DFT results

Compound & Functional & Remark & Result \\
\hline
ZnO–Mg$_{0.1875}$Cd$_{0.1875}$Zn$_{0.625}$O heterointerface (substrate: Cd$_{0.25}$Zn$_{0.75}$O(0001)) & HSE06 + SOC & this method failed a lab check: barrier for holes & barrier height for holes going from ZnO to Mg$_{0.1875}$Cd$_{0.1875}$Zn$_{0.625}$O 0.0839 eV \\
Ga$_{0.5625}$In$_{0.4375}$P–ZnTe$_{0.5625}$S$_{0.4375}$ heterointerface (substrate: GaAs(110)) & HSE06 + SOC & - & barrier height for holes going from Ga0.5625In0.4375P to ZnTe0.5625S0.4375 -0.161 eV; computed E$_g$(Ga0.5625In0.4375P) 1.94 eV; computed E$_g$(ZnTe0.5625S0.4375) 2.04 eV \\
InP$_{0.625}$As$_{0.375}$–Si$_{0.125}$Ge$_{0.75}$Sn$_{0.125}$ heterointerface (substrate: In$_{0.5}$Ga$_{0.5}$As(110)) & HSE06 + SOC & - & barrier height for holes going from InP0.625As0.375 to Si0.125Ge0.75Sn0.125 -0.790 eV; computed E$_g$(InP0.625As0.375) 0.982 eV; computed E$_g$(Si$_{0.125}$Ge$_{0.75}$Sn$_{0.125}$) 0.0781 eV \\
β-In$_{0.25}$Al$_{0.75}$GaO$_3$–β-Al$_{1.5}$In$_{0.25}$Ga$_{0.25}$O$_3$ heterointerface (substrate: β-Al$_{1.25}$In$_{0.5}$Ga$_{0.25}$O$_3$($\bar{2}$01)) & a dielectric-dependent hybrid + SOC & this method failed a lab check: barrier for holes & barrier height for holes going from β-In0.25Al0.75GaO3 to β-Al1.5In0.25Ga0.25O3 0.265 eV \\
In0.3125Ga0.6875As0.8125Sb0.1875/Al0.5Ga0.5As0.375Sb0.625 on InP(001) & HSE06 + SOC & - & barrier height for holes going from In$_{0.3125}$Ga$_{0.6875}$As$_{0.8125}$Sb$_{0.1875}$ to Al$_{0.5}$Ga$_{0.5}$As$_{0.375}$Sb$_{0.625}$ -0.110 eV; computed E$_g$(In$_{0.3125}$Ga$_{0.6875}$As$_{0.8125}$Sb$_{0.1875}$) 0.513 eV \\
β-Al$_{0.5}$In$_{0.25}$Ga$_{1.25}$O$_3$–β-Ga$_{0.5}$Al$_{1.5}$O$_3$ heterointerface (substrate: β-Al$_{1.5}$In$_{0.25}$Ga$_{0.25}$O$_3$(001)) & a dielectric-dependent hybrid + SOC & this method failed a lab check: barrier for holes & barrier height for holes going from β-Al0.5In0.25Ga1.25O3 to β-Ga0.5Al1.5O3 0.370 eV \\
KNbO3/BaTiO3 on PbHfO3(001) & a dielectric-dependent hybrid + SOC & - & barrier height for holes going from KNbO$_3$ to BaTiO$_3$ 0.0341 eV; computed E$_g$(KNbO$_3$) 2.68 eV; computed E$_g$(BaTiO$_3$) 3.01 eV \\
CaGeO$_3$–CaTiO$_3$ heterointerface (substrate: CaTiO$_3$(001)) & a dielectric-dependent hybrid + SOC & - & barrier height for holes going from CaGeO$_3$ to CaTiO$_3$ -0.353 eV; computed E$_g$(CaGeO$_3$) 4.17 eV; computed E$_g$(CaTiO$_3$) 3.92 eV \\
In$_{0.375}$Al$_{0.625}$P$_{0.9375}$Sb$_{0.0625}$–Ge heterointerface (substrate: GaAs(110)) & HSE06 + SOC & - & barrier height for holes going from In$_{0.375}$Al$_{0.625}$P$_{0.9375}$Sb$_{0.0625}$ to Ge -1.12 eV; computed E$_g$(In$_{0.375}$Al$_{0.625}$P$_{0.9375}$Sb$_{0.0625}$) 1.91 eV; computed E$_g$(Ge) 0.711 eV \\
β-Ga$_{1.5}$Al$_{0.5}$O$_3$–β-Ga$_{1.25}$Al$_{0.75}$O$_3$ heterointerface (substrate: β-Ga$_2$O$_3$(001)) & a dielectric-dependent hybrid + SOC & this method failed a lab check: barrier for holes & barrier height for holes going from β-Ga1.5Al0.5O3 to β-Ga1.25Al0.75O3 0.0936 eV \\
In$_{0.0625}$Al$_{0.125}$Ga$_{0.8125}$N–AlN heterointerface (substrate: AlN(0001)) & HSE06 + SOC & this method failed a lab check: barrier for holes & barrier height for holes going from In$_{0.0625}$Al$_{0.125}$Ga$_{0.8125}$N to AlN 0.908 eV \\
In0.25Ga0.75N/Al0.5625Ga0.4375N on GaN(0001) & HSE06 + SOC & this method failed a lab check: barrier for holes & barrier height for holes going from In$_{0.25}$Ga$_{0.75}$N to Al$_{0.5625}$Ga$_{0.4375}$N 0.600 eV \\
β-Ga1.75Al0.25O3–β-Ga0.5Al1.5O3 heterointerface (substrate: β-Ga0.5Al1.5O3(010)) & a dielectric-dependent hybrid + SOC & this method failed a lab check: barrier for holes & barrier height for holes going from β-Ga1.75Al0.25O3 to β-Ga0.5Al1.5O3 0.200 eV \\
CaSnO3/PbTiO3 on SrHf0.25Ti0.75O3(001) & a dielectric-dependent hybrid + SOC & - & barrier height for holes going from CaSnO$_3$ to PbTiO$_3$ -1.88 eV; computed E$_g$(CaSnO$_3$) 5.00 eV; computed E$_g$(PbTiO$_3$) 2.44 eV \\
Y$_{0.5}$La$_{0.5}$LuO$_3$–SrSnO$_3$ heterointerface (substrate: La$_{0.5}$Bi$_{0.5}$In$_{0.5}$Lu$_{0.5}$O$_3$(001)) & a dielectric-dependent hybrid + SOC & - & barrier height for holes going from Y0.5La0.5LuO3 to SrSnO3 0.976 eV; computed E$_g$(Y0.5La0.5LuO3) 6.40 eV; computed E$_g$(SrSnO$_3$) 3.88 eV \\
NaSbO$_3$–Ba$_{0.5}$Sr$_{0.5}$Ti$_{0.25}$Ge$_{0.75}$O$_3$ heterointerface (substrate: SrTiO$_3$(001)) & a dielectric-dependent hybrid + SOC & - & barrier height for holes going from NaSbO$_3$ to Ba$_{0.5}$Sr$_{0.5}$Ti$_{0.25}$Ge$_{0.75}$O$_3$ -1.02 eV; computed E$_g$(NaSbO$_3$) 3.31 eV; computed E$_g$(Ba$_{0.5}$Sr$_{0.5}$Ti$_{0.25}$Ge$_{0.75}$O$_3$) 3.74 eV \\